Co5Te6, (10-11) surface slab, about 11 Å thick, with S for the outermost Te / DFT-r2SCAN / density of states within about 0.2 eV of the Fermi level: 0.747 states/eV per atom
(110) tetragonal Ti4IrAu surface [P4/mmm, tetragonal], 6.4 Å film / r²SCAN+SOC / density of states within about 0.2 eV of the Fermi level: 1.196 states/eV per atom
ScMoO2 [R-3m] / OFR2 / density of states within about 0.2 eV of the Fermi level: 0.493 states/eV per atom / mean Fermi velocity: 4.569 10⁵ m/s
SrRhZn [P4/nmm], (100) surface, 6.7 Å film / DFT-r2SCAN / density of states within about 0.2 eV of the Fermi level: 0.356 states/eV per atom
tetragonal Ta4Rh [I4/m, tetragonal] / DFT-PBEsol / density of states within about 0.2 eV of the Fermi level: 0.666 states/eV per atom
Au2Al [Cmc21] / HISS / density of states within about 0.2 eV of the Fermi level: 0.218 states/eV per atom
KRh2P2 [I4/mmm], (101) surface, 7.4 Å film / DFT-r2SCAN / density of states within about 0.2 eV of the Fermi level: 0.669 states/eV per atom
(110) Heusler TiNi2Al surface, 6.2 Å film / r²SCAN+rVV10 / density of states within about 0.2 eV of the Fermi level: 0.551 states/eV per atom
Hf2NiAg3 [P4mm] / DFT-HSE06 / density of states within about 0.2 eV of the Fermi level: 0.198 states/eV per atom / spin polarisation near the Fermi level: -17.96 % / largest spin moment on one atom: 0.235 μB
(100) orthorhombic Y3Sn7 surface [Cmmm, orthorhombic], 8.7 Å film / r²SCAN+rVV10 / density of states within about 0.2 eV of the Fermi level: 0.353 states/eV per atom
PtTe5, (100) surface slab, about 10 Å thick, with S for the outermost Te / HSE12s+SOC / density of states within about 0.2 eV of the Fermi level: 0.317 states/eV per atom
(10-10) hexagonal Zr3IrRh2Zn3 surface [P-62m, hexagonal], 18.8 Å film / r²SCAN+SOC / density of states within about 0.2 eV of the Fermi level: 0.698 states/eV per atom
(10-10) hexagonal Zr3Ir2PdAl3 surface [P-62m, hexagonal], 6.2 Å film / optB88-vdW / density of states within about 0.2 eV of the Fermi level: 0.930 states/eV per atom
(10-10) hexagonal Zr3Ni4Si2 surface [P-62m, hexagonal], 5.4 Å film / r²SCAN+rVV10 / density of states within about 0.2 eV of the Fermi level: 0.944 states/eV per atom
(100) tetragonal MgPtIn4 surface [I4/mcm, tetragonal], 3.4 Å film / DFT-r2SCAN (remark: doubtful) / density of states within about 0.2 eV of the Fermi level: 0.383 states/eV per atom
tetragonal Pd3ZnIn2 [P4/mmm, tetragonal] / DFT-PBEsol / density of states within about 0.2 eV of the Fermi level: 0.354 states/eV per atom